r²SCAN+rVV10//rev-vdW-DF2 gives fluorine-assisted abstraction NH₃* + F* → NH₂* + HF* on Mo(110) precovered with 10.7 F per nm² (1.12 nm² cell) (remark: the same calculation in rev-vdW-DF2 missed its lab check on clean surfaces' barriers; the layer has a lower arrangement that the search missed; the layer rearranges into a higher form than its reference, and a lower one may exist) a transition-state destabilization relative to the clean surface, both energies referenced to the gas (positive = less stable) of 0.15 eV.